Relaxed structures from a DFT study of Mg on Si's site next to N on C's site in SiC (P63mc)

They can include metastable forms and reference structures, such as a clean host or a free molecule. Learned potentials proposed many of the starting structures, and made any amorphous part.

A periodic cell (C199MgNSi199, charge +1, net moment 2 μB), relaxed in HSE06:
400
Lattice="15.3642 0 0 -7.6821 13.3058 0 0 0 20.1129" pbc="T T T"
Si -0.001 0.001 -0.002
Si 3.072 0 -0.001
Si 6.145 0 0
Si 9.219 0 -0.001
Si 1.536 2.662 -0.002
Si 10.755 2.661 -0.002
Si -3.073 5.322 -0.001
Si 0 5.322 -0.002
Si -4.61 7.984 0
Si -1.536 7.984 0.001
Si 1.537 7.983 -0.002
Si -6.146 10.645 -0.001
Si -3.073 10.645 0
Si 0 10.644 0.001
Si 3.073 10.645 -0.002
Si 6.145 10.645 -0.002
C -0.002 0.001 1.885
C 3.072 0 1.887
C 6.143 0 1.888
C 9.217 0.001 1.885
C 12.29 0.001 1.884
C -1.538 2.662 1.884
C 1.535 2.662 1.885
C 4.608 2.662 1.884
C 7.681 2.662 1.884
C 10.754 2.662 1.885
C -3.074 5.323 1.885
C -0.001 5.323 1.884
C 3.072 5.323 1.884
C 6.145 5.323 1.884
C 9.217 5.323 1.884
C -4.611 7.986 1.888
C -1.538 7.986 1.889
C 1.536 7.983 1.884
C 4.609 7.984 1.884
C 7.681 7.984 1.884
C -6.147 10.646 1.887
C -3.075 10.646 1.888
C -0.003 10.644 1.889
C 3.072 10.645 1.884
C 6.144 10.645 1.885
Si -0.002 1.776 2.511
Si 3.071 1.776 2.511
Si 6.144 1.776 2.51
Si 9.217 1.775 2.512
Si 12.29 1.775 2.512
Si -1.537 4.436 2.512
Si 1.536 4.437 2.511
Si 4.608 4.436 2.511
Si 7.681 4.436 2.511
Si 10.754 4.436 2.512
Si -3.074 7.096 2.512
Si 0 7.097 2.51
Si 3.073 7.097 2.511
Si 6.144 7.097 2.511
Si 9.216 7.096 2.51
Si -4.61 9.76 2.515
Si -1.541 9.76 2.517
Si 1.536 9.757 2.51
Si 4.608 9.757 2.511
Si 7.68 9.758 2.511
Si -6.149 12.42 2.511
Si -3.075 12.419 2.515
Si 0 12.42 2.512
Si 3.072 12.419 2.512
Si 6.143 12.42 2.511
C -0.003 1.777 4.404
C 3.07 1.776 4.406
C 6.144 1.777 4.402
C 9.217 1.775 4.405
C 12.289 1.775 4.405
C -1.538 4.437 4.405
C 1.536 4.437 4.403
C 4.608 4.436 4.405
C 7.68 4.436 4.403
C 10.753 4.437 4.405
C -3.075 7.098 4.404
C 0.001 7.098 4.402
C 3.073 7.097 4.404
C 6.144 7.097 4.405
C 9.215 7.097 4.402
C -4.613 9.761 4.414
C -1.546 9.763 4.418
C 1.536 9.756 4.402
C 4.607 9.757 4.403
C 7.679 9.759 4.406
C -6.15 12.421 4.406
C -3.078 12.42 4.414
C -0.002 12.419 4.404
C 3.07 12.419 4.405
C 6.142 12.42 4.404
Si 3.066 0.005 5.02
Si 6.145 0.005 5.016
Si 9.217 0.001 5.024
Si 12.288 0.002 5.024
Si 15.357 0.004 5.021
Si 1.533 2.665 5.021
Si 4.608 2.664 5.023
Si 7.681 2.663 5.022
Si 10.753 2.662 5.024
Si 13.824 2.664 5.024
Si -3.074 5.323 5.024
Si -0.001 5.324 5.023
Si 3.072 5.323 5.024
Si 6.145 5.323 5.024
Si 9.216 5.322 5.022
Si -1.535 7.982 5.018
Si 1.537 7.983 5.024
Si 4.608 7.984 5.024
Si 7.679 7.983 5.023
Si 10.75 7.981 5.016
Si 0.002 10.644 5.018
Si 3.071 10.645 5.023
Si 6.14 10.646 5.021
Si 9.211 10.648 5.02
Si -3.083 10.65 5.042
C 3.061 0.01 6.916
C 6.143 0.01 6.902
C 9.215 0 6.913
C 12.286 0.001 6.912
C 15.355 0.005 6.91
C 1.532 2.668 6.909
C 4.607 2.662 6.912
C 7.68 2.664 6.91
C 10.752 2.663 6.912
C 13.824 2.665 6.912
C -3.074 5.325 6.913
C 0 5.324 6.91
C 3.073 5.323 6.912
C 6.145 5.323 6.912
C 9.215 5.323 6.91
C -1.529 7.981 6.902
C 1.538 7.982 6.912
C 4.609 7.983 6.912
C 7.68 7.985 6.912
C 10.745 7.981 6.902
C 0.006 10.639 6.902
C 3.072 10.643 6.91
C 6.138 10.645 6.909
C 9.204 10.65 6.916
C -3.096 10.658 6.98
Si 1.519 0.902 7.534
Si 4.608 0.89 7.532
Si 7.683 0.892 7.537
Si 10.752 0.889 7.54
Si 13.818 0.893 7.539
Si 6.145 3.549 7.539
Si 9.217 3.549 7.538
Si 12.288 3.55 7.54
Si -0.004 3.552 7.539
Si 3.07 3.551 7.539
Si -1.534 6.206 7.54
Si 1.537 6.209 7.54
Si 4.609 6.21 7.54
Si 7.681 6.21 7.539
Si 10.751 6.206 7.537
Si -3.072 8.84 7.523
Si 0.005 8.868 7.537
Si 3.074 8.87 7.54
Si 6.142 8.872 7.539
Si 9.215 8.87 7.532
Si -1.51 11.546 7.523
Si 1.54 11.531 7.54
Si 4.603 11.534 7.539
Si 7.66 11.539 7.534
Si -4.662 11.562 7.532
C 1.513 0.905 9.428
C 4.591 0.86 9.427
C 7.692 0.905 9.431
C 10.752 0.89 9.433
C 13.817 0.893 9.431
C -0.003 3.547 9.431
C 3.071 3.546 9.432
C 6.14 3.544 9.433
C 9.217 3.549 9.431
C 12.288 3.549 9.433
C -1.522 6.185 9.433
C 1.541 6.206 9.433
C 4.61 6.209 9.433
C 7.683 6.216 9.433
C 10.744 6.192 9.431
C -3.066 8.649 9.376
C 0.008 8.866 9.433
C 3.078 8.868 9.433
C 6.146 8.874 9.432
C 9.233 8.9 9.427
C 1.565 11.531 9.434
C 4.609 11.535 9.431
C 7.655 11.543 9.428
N -4.808 11.647 9.351
C -1.341 11.636 9.376
Si 3.026 0.025 10.034
Mg -3.134 10.68 9.977
Si 9.174 10.673 10.034
Si 6.154 0.03 10.072
Si 9.222 0 10.057
Si 12.286 0.002 10.056
Si 15.344 0.012 10.056
Si 1.529 2.672 10.056
Si 4.601 2.658 10.055
Si 7.681 2.674 10.061
Si 10.753 2.662 10.057
Si 13.823 2.665 10.056
Si -3.071 5.319 10.057
Si 0.012 5.312 10.059
Si 3.076 5.321 10.056
Si 6.143 5.324 10.056
Si 9.207 5.317 10.061
Si -1.505 7.953 10.07
Si 1.547 7.977 10.057
Si 4.612 7.981 10.056
Si 7.681 7.992 10.055
Si 10.733 7.961 10.072
Si 0.041 10.633 10.07
Si 3.087 10.639 10.059
Si 6.132 10.645 10.056
C 6.15 0.006 11.948
C 9.219 -0.001 11.942
C 12.29 0.001 11.941
C 15.361 0.002 11.939
C -1.538 2.662 11.941
C 1.536 2.659 11.94
C 4.609 2.656 11.938
C 7.683 2.663 11.944
C 10.754 2.662 11.941
C -3.072 5.322 11.942
C 0.005 5.318 11.944
C 3.075 5.32 11.941
C 6.147 5.321 11.941
C 9.217 5.321 11.944
C -1.527 7.975 11.95
C 1.542 7.98 11.944
C 4.613 7.983 11.941
C 7.686 7.986 11.938
C 10.752 7.977 11.948
C 0.012 10.641 11.95
C 3.079 10.643 11.944
C 6.147 10.646 11.94
C -6.133 10.656 11.913
C -4.613 13.289 11.913
C -3.058 10.636 12.126
Si -0.003 1.776 12.572
Si 3.071 1.772 12.562
Si 6.149 1.781 12.578
Si 9.22 1.774 12.573
Si 12.291 1.775 12.572
Si -1.535 4.434 12.573
Si 1.54 4.433 12.574
Si 4.61 4.434 12.571
Si 7.682 4.436 12.576
Si 10.755 4.434 12.573
Si -3.068 7.092 12.577
Si 0.01 7.088 12.579
Si 3.078 7.093 12.573
Si 6.147 7.096 12.571
Si 9.215 7.09 12.578
Si -4.622 9.744 12.581
Si -1.508 9.741 12.592
Si 1.549 9.753 12.579
Si 4.613 9.755 12.574
Si 7.683 9.76 12.562
Si -6.151 12.422 12.57
Si -3.067 12.436 12.581
Si 0.006 12.417 12.577
Si 3.075 12.418 12.573
Si 6.143 12.42 12.572
C 0 1.774 14.461
C 3.073 1.769 14.454
C 6.148 1.775 14.465
C 9.219 1.773 14.463
C 12.292 1.774 14.462
C -1.535 4.435 14.463
C 1.539 4.433 14.463
C 4.611 4.433 14.461
C 7.683 4.435 14.464
C 10.756 4.435 14.463
C -3.07 7.096 14.466
C 0.005 7.092 14.467
C 3.076 7.094 14.463
C 6.148 7.096 14.461
C 9.219 7.094 14.465
C -1.523 9.75 14.485
C -4.616 9.753 14.475
C 1.543 9.755 14.467
C 4.613 9.756 14.463
C 7.687 9.76 14.454
C -6.145 12.418 14.459
C -3.072 12.426 14.475
C 0.001 12.417 14.466
C 3.074 12.418 14.463
C 6.146 12.419 14.461
Si -0.001 0.001 15.084
Si 3.07 0.002 15.089
Si 6.151 0.004 15.091
Si 9.221 0 15.087
Si 12.292 0 15.085
Si -1.537 2.661 15.085
Si 1.537 2.659 15.083
Si 4.61 2.66 15.084
Si 7.685 2.662 15.087
Si 10.756 2.661 15.086
Si -3.072 5.32 15.087
Si 0.003 5.319 15.088
Si 3.075 5.321 15.086
Si 6.147 5.322 15.085
Si 9.219 5.32 15.087
Si -1.53 7.975 15.094
Si 1.541 7.981 15.089
Si 4.612 7.982 15.086
Si 7.683 7.984 15.084
Si 10.755 7.977 15.091
Si -3.069 10.642 15.083
Si 0.01 10.643 15.094
Si 3.077 10.644 15.087
Si 6.148 10.645 15.083
Si 9.215 10.646 15.089
C 0.001 0 16.969
C 3.072 0 16.972
C 6.147 0 16.973
C 9.22 0 16.972
C 12.292 0 16.97
C -1.536 2.661 16.97
C 1.538 2.659 16.968
C 4.609 2.66 16.968
C 7.683 2.661 16.971
C 10.755 2.661 16.97
C -3.072 5.322 16.972
C 0.001 5.321 16.972
C 3.074 5.321 16.97
C 6.146 5.322 16.969
C 9.219 5.322 16.971
C -4.608 7.983 16.973
C -1.535 7.981 16.977
C 1.538 7.982 16.972
C 4.611 7.983 16.97
C 7.683 7.985 16.968
C -6.146 10.645 16.972
C -3.072 10.644 16.97
C 0.003 10.645 16.977
C 3.075 10.645 16.972
C 6.148 10.644 16.968
Si 1.536 0.887 17.6
Si 4.609 0.887 17.6
Si 7.684 0.887 17.602
Si 10.756 0.887 17.6
Si 13.828 0.887 17.599
Si 0.001 3.547 17.599
Si 3.073 3.548 17.599
Si 6.146 3.548 17.598
Si 9.219 3.548 17.6
Si 12.292 3.547 17.6
Si -1.535 6.207 17.603
Si 1.538 6.208 17.6
Si 4.61 6.209 17.599
Si 7.682 6.21 17.598
Si 10.756 6.208 17.602
Si -3.071 8.87 17.601
Si 0.002 8.869 17.603
Si 3.075 8.87 17.6
Si 6.146 8.871 17.599
Si 9.219 8.87 17.6
Si -4.608 11.531 17.6
Si -1.535 11.531 17.601
Si 1.539 11.532 17.603
Si 4.611 11.532 17.599
Si 7.682 11.532 17.6
C 1.536 0.887 19.491
C 4.609 0.887 19.491
C 7.682 0.887 19.492
C 10.755 0.887 19.491
C 13.828 0.887 19.49
C 0 3.548 19.49
C 3.072 3.548 19.49
C 6.145 3.548 19.49
C 9.218 3.548 19.491
C 12.291 3.548 19.491
C -1.537 6.209 19.494
C 1.537 6.209 19.491
C 4.609 6.209 19.49
C 7.682 6.21 19.49
C 10.755 6.21 19.492
C -3.073 8.871 19.493
C 0 8.87 19.493
C 3.073 8.871 19.491
C 6.146 8.871 19.49
C 9.218 8.871 19.491
C -4.609 11.532 19.492
C -1.537 11.531 19.493
C 1.536 11.532 19.494
C 4.61 11.532 19.49
C 7.682 11.532 19.491
Si 12.291 0 20.111
Si -1.537 2.661 20.111
Si 4.608 2.662 20.11
Si 7.682 2.662 20.111
Si 3.073 5.322 20.111
Si 6.145 5.323 20.11
Si 9.218 5.322 20.111
Si 4.609 7.983 20.111
Si 7.681 7.984 20.11

A periodic cell (C199MgNSi199, net moment 1 μB), relaxed in HSE06:
400
Lattice="15.3642 0 0 -7.6821 13.3058 0 0 0 20.1129" pbc="T T T"
Si -0.001 0.001 -0.001
Si 3.073 0 -0.001
Si 6.145 0 0
Si 12.291 0.001 -0.001
Si -1.538 2.662 0
Si 1.536 2.661 -0.001
Si 4.609 2.661 -0.001
Si 7.682 2.662 -0.001
Si 0 5.322 -0.002
Si 9.218 5.322 -0.002
Si -4.609 7.983 -0.001
Si 7.682 7.983 -0.002
Si -6.146 10.645 -0.001
Si -3.073 10.645 0
C -0.001 0.001 1.887
C 3.071 0.001 1.887
C 6.144 0 1.887
C 9.219 0.001 1.883
C 12.291 0.001 1.885
C -1.538 2.662 1.886
C 1.536 2.662 1.887
C 4.608 2.661 1.887
C 7.682 2.662 1.885
C 10.754 2.662 1.885
C -3.074 5.323 1.885
C 0 5.323 1.885
C 3.072 5.323 1.884
C 6.146 5.323 1.883
C 9.218 5.323 1.885
C -4.61 7.984 1.885
C -1.536 7.983 1.884
C 1.537 7.984 1.884
C 4.609 7.984 1.884
C 7.681 7.983 1.884
C -6.147 10.646 1.887
C -3.073 10.647 1.887
C 0.001 10.644 1.882
C 3.073 10.645 1.884
C 6.144 10.646 1.884
Si -0.002 1.776 2.513
Si 3.072 1.774 2.516
Si 6.146 1.775 2.513
Si 9.218 1.775 2.513
Si 12.29 1.775 2.513
Si -1.537 4.437 2.513
Si 1.536 4.436 2.513
Si 4.609 4.437 2.51
Si 7.682 4.436 2.513
Si 10.754 4.436 2.513
Si -3.073 7.097 2.513
Si 0 7.097 2.512
Si 3.073 7.097 2.512
Si 6.145 7.097 2.512
Si 9.218 7.097 2.513
Si -4.609 9.758 2.511
Si -1.535 9.758 2.51
Si 1.537 9.758 2.512
Si 4.609 9.758 2.512
Si 7.68 9.757 2.51
Si -6.146 12.421 2.515
Si -3.076 12.422 2.517
Si 0.001 12.418 2.51
Si 3.072 12.419 2.512
Si 6.145 12.419 2.513
C -0.003 1.776 4.407
C 3.07 1.775 4.412
C 6.146 1.775 4.402
C 9.217 1.775 4.405
C 12.289 1.775 4.405
C -1.538 4.438 4.405
C 1.536 4.437 4.406
C 4.609 4.44 4.399
C 7.682 4.436 4.405
C 10.754 4.437 4.405
C -3.073 7.099 4.405
C 0.001 7.098 4.404
C 3.073 7.097 4.405
C 6.145 7.098 4.404
C 9.218 7.098 4.405
C -4.609 9.759 4.403
C -1.533 9.758 4.4
C 1.538 9.757 4.404
C 4.609 9.758 4.405
C 7.679 9.757 4.4
C -6.147 12.423 4.411
C -3.08 12.424 4.414
C 0.002 12.417 4.399
C 3.072 12.419 4.404
C 6.144 12.42 4.406
Si 3.066 0.006 5.045
Si 6.151 -0.001 5.021
Si 9.218 0 5.025
Si 12.288 0.001 5.024
Si 15.36 0.003 5.023
Si 1.533 2.664 5.024
Si 4.611 2.667 5.02
Si 7.681 2.661 5.028
Si 10.752 2.662 5.026
Si 13.823 2.664 5.024
Si -3.075 5.325 5.026
Si -0.001 5.325 5.024
Si 3.074 5.324 5.025
Si 6.145 5.324 5.025
Si 9.217 5.323 5.027
Si -4.61 7.985 5.025
Si -1.535 7.985 5.024
Si 1.537 7.984 5.026
Si 4.61 7.984 5.026
Si 7.681 7.984 5.024
Si -3.068 10.644 5.016
Si 0.003 10.645 5.024
Si 3.073 10.645 5.025
Si 6.144 10.645 5.025
Si 9.214 10.643 5.014
C 9.22 -0.001 6.91
C 12.287 0.001 6.91
C 15.354 0.005 6.917
C 1.529 2.668 6.916
C 4.609 2.672 6.894
C 7.68 2.661 6.914
C 10.752 2.663 6.913
C 13.822 2.666 6.911
C -3.075 5.326 6.912
C -0.002 5.327 6.91
C 3.072 5.322 6.912
C 6.146 5.325 6.91
C 9.218 5.325 6.913
C -4.609 7.987 6.913
C -1.534 7.985 6.91
C 1.538 7.983 6.912
C 4.61 7.984 6.913
C 7.681 7.985 6.91
C -3.061 10.641 6.895
C 0.004 10.643 6.911
C 3.075 10.645 6.912
C 6.146 10.647 6.913
C 9.209 10.642 6.896
C -1.526 13.3 6.894
C 3.058 0.014 6.967
Si 1.496 0.911 7.538
Si 4.646 0.905 7.549
Si 7.685 0.885 7.546
Si 10.751 0.888 7.541
Si 13.812 0.893 7.539
Si 3.078 3.546 7.534
Si 9.215 3.55 7.543
Si -0.011 3.559 7.538
Si 6.145 3.552 7.544
Si 12.285 3.553 7.541
Si -1.538 6.213 7.54
Si 1.537 6.21 7.541
Si 4.61 6.209 7.541
Si 7.681 6.211 7.54
Si 10.753 6.212 7.542
Si -3.068 8.87 7.539
Si 0.003 8.871 7.541
Si 3.074 8.871 7.541
Si 6.146 8.872 7.541
Si 9.217 8.87 7.538
Si -4.604 11.506 7.509
Si -1.531 11.535 7.537
Si 1.539 11.533 7.541
Si 4.608 11.533 7.541
Si 7.682 11.533 7.534
N 1.342 0.994 9.35
C 7.718 0.884 9.435
C 10.761 0.89 9.433
C 13.807 0.897 9.431
C 4.77 0.968 9.362
C 3.061 3.519 9.426
C -0.017 3.562 9.43
C 6.157 3.575 9.434
C 9.219 3.553 9.434
C 12.284 3.555 9.433
C -1.537 6.209 9.432
C 1.537 6.206 9.433
C 4.606 6.206 9.433
C 7.685 6.216 9.433
C 10.754 6.213 9.434
C -3.058 8.85 9.432
C 0.007 8.869 9.434
C 3.076 8.87 9.433
C 6.148 8.879 9.434
C 9.211 8.86 9.432
C -4.603 11.287 9.354
C -1.525 11.532 9.43
C 1.544 11.531 9.433
C 4.612 11.535 9.433
C 7.696 11.563 9.429
Mg 3.046 0.044 10.024
Si 6.162 0.016 10.048
Si 15.331 0.031 10.042
Si 1.502 2.676 10.037
Si 4.63 2.652 10.05
Si 9.232 0 10.058
Si 12.282 0.003 10.058
Si 7.683 2.66 10.053
Si 10.751 2.664 10.056
Si 13.813 2.672 10.058
Si -3.075 5.327 10.056
Si -0.003 5.331 10.057
Si 3.07 5.31 10.054
Si 6.149 5.331 10.059
Si 9.218 5.324 10.056
Si -4.606 7.984 10.059
Si -1.523 7.977 10.06
Si 1.541 7.982 10.056
Si 4.608 7.983 10.056
Si 7.673 7.982 10.062
Si -3.033 10.624 10.073
Si 0.008 10.645 10.056
Si 3.076 10.644 10.056
Si 9.194 10.63 10.082
Si 6.146 10.655 10.057
C 0.012 0.01 11.921
C 12.292 0.001 11.942
C 1.534 2.64 11.917
C 4.607 2.656 11.941
C 7.681 2.66 11.941
C 10.753 2.662 11.941
C 13.824 2.663 11.941
C -3.074 5.324 11.941
C 0.001 5.32 11.941
C 3.073 5.315 11.938
C 6.145 5.323 11.944
C 9.218 5.324 11.942
C -4.609 7.985 11.943
C -1.532 7.981 11.944
C 1.539 7.981 11.941
C 4.61 7.982 11.941
C 7.68 7.984 11.945
C -3.067 10.643 11.95
C 0.004 10.643 11.942
C 3.076 10.644 11.941
C 6.149 10.648 11.941
C -1.536 13.303 11.941
C 1.541 13.304 11.944
C 9.214 10.644 11.955
C -4.618 13.291 12.095
Si 3.076 1.749 12.581
Si -0.002 1.775 12.571
Si 6.143 1.768 12.569
Si 9.216 1.773 12.57
Si 12.288 1.775 12.571
Si -1.538 4.437 12.571
Si 1.537 4.425 12.56
Si 4.61 4.425 12.569
Si 7.681 4.433 12.57
Si 10.753 4.436 12.571
Si -3.072 7.098 12.572
Si 0.003 7.094 12.573
Si 3.074 7.092 12.569
Si 6.145 7.094 12.574
Si 9.219 7.097 12.572
Si -4.606 9.76 12.575
Si -1.532 9.757 12.576
Si 1.538 9.757 12.571
Si 4.61 9.758 12.57
Si 7.681 9.756 12.579
Si -6.133 12.425 12.596
Si -3.084 12.426 12.586
Si -0.003 12.421 12.57
Si 3.073 12.418 12.573
Si 6.15 12.424 12.564
C 0.001 1.772 14.462
C 3.071 1.789 14.48
C 6.144 1.772 14.465
C 9.218 1.774 14.463
C 12.291 1.775 14.462
C -1.537 4.435 14.462
C 1.535 4.43 14.455
C 4.611 4.435 14.462
C 7.682 4.434 14.463
C 10.755 4.435 14.462
C -3.073 7.097 14.463
C 0.002 7.094 14.463
C 3.074 7.094 14.461
C 6.146 7.095 14.465
C 9.219 7.097 14.464
C -4.609 9.76 14.468
C -1.533 9.754 14.467
C 1.538 9.756 14.463
C 4.61 9.757 14.462
C 7.68 9.754 14.467
C -6.166 12.408 14.489
C -3.058 12.409 14.485
C 0.003 12.417 14.464
C 3.074 12.418 14.464
C 6.147 12.421 14.457
Si 9.219 -0.001 15.084
Si 12.292 0 15.082
Si -1.536 2.66 15.084
Si 1.538 2.661 15.089
Si 4.608 2.662 15.089
Si 7.68 2.659 15.084
Si 10.754 2.661 15.083
Si -3.074 5.322 15.084
Si 0.001 5.32 15.081
Si 3.073 5.318 15.08
Si 6.145 5.32 15.083
Si 9.218 5.322 15.084
Si -4.609 7.985 15.085
Si -1.535 7.982 15.085
Si 1.538 7.982 15.083
Si 4.609 7.982 15.083
Si 7.681 7.981 15.086
Si -3.068 10.644 15.092
Si 0.002 10.645 15.084
Si 3.074 10.644 15.084
Si 6.146 10.645 15.083
Si 9.214 10.643 15.095
Si -4.61 13.304 15.073
Si -1.534 13.303 15.091
Si 7.679 13.304 15.094
C 3.072 -0.001 16.97
C 6.149 0.001 16.977
C 9.219 0 16.971
C 12.292 0 16.969
C 15.36 0.002 16.978
C -1.537 2.661 16.97
C 1.533 2.662 16.975
C 4.611 2.662 16.975
C 7.682 2.661 16.971
C 10.755 2.661 16.97
C -3.073 5.322 16.97
C 0 5.321 16.968
C 3.072 5.32 16.967
C 6.146 5.321 16.97
C 9.218 5.322 16.97
C -4.609 7.982 16.972
C -1.536 7.982 16.971
C 1.537 7.983 16.969
C 4.609 7.983 16.969
C 7.682 7.982 16.972
C -3.072 10.641 16.978
C 0.001 10.644 16.971
C 3.073 10.644 16.97
C 6.145 10.646 16.97
C 9.218 10.641 16.979
Si 1.537 0.886 17.599
Si 4.608 0.886 17.599
Si 7.683 0.887 17.601
Si 10.755 0.887 17.598
Si 13.826 0.888 17.602
Si -0.001 3.548 17.6
Si 3.073 3.547 17.599
Si 6.146 3.547 17.6
Si 9.218 3.548 17.598
Si 12.291 3.548 17.598
Si -1.536 6.208 17.598
Si 1.536 6.208 17.597
Si 4.609 6.208 17.597
Si 7.682 6.208 17.598
Si 10.755 6.209 17.598
Si -3.073 8.869 17.602
Si 0 8.87 17.598
Si 3.073 8.87 17.598
Si 6.146 8.871 17.598
Si 9.219 8.869 17.603
Si -4.609 11.532 17.6
Si -1.536 11.532 17.601
Si 1.537 11.532 17.598
Si 4.609 11.532 17.598
Si 7.682 11.532 17.601
C 1.536 0.887 19.493
C 4.609 0.887 19.493
C 7.683 0.888 19.493
C 10.755 0.888 19.49
C 13.826 0.888 19.494
C -0.001 3.548 19.493
C 3.072 3.548 19.492
C 6.146 3.548 19.493
C 9.218 3.549 19.491
C 12.291 3.549 19.491
C -1.536 6.209 19.49
C 1.536 6.209 19.489
C 4.609 6.209 19.489
C 7.682 6.209 19.49
C 10.755 6.209 19.491
C -3.073 8.87 19.494
C 0 8.87 19.49
C 3.073 8.871 19.49
C 6.145 8.871 19.49
C 9.218 8.87 19.494
C -4.609 11.532 19.493
C -1.536 11.531 19.493
C 1.537 11.532 19.49
C 4.609 11.532 19.49
C 7.681 11.532 19.493
Si 9.219 0.001 20.111
Si 10.754 2.662 20.111
Si -3.073 5.322 20.111
Si 3.072 5.322 20.11
Si 6.146 5.322 20.11
Si -1.536 7.983 20.111
Si 1.536 7.983 20.11
Si 4.609 7.983 20.11
Si 0.001 10.644 20.11
Si 3.073 10.645 20.11
Si 6.145 10.645 20.111
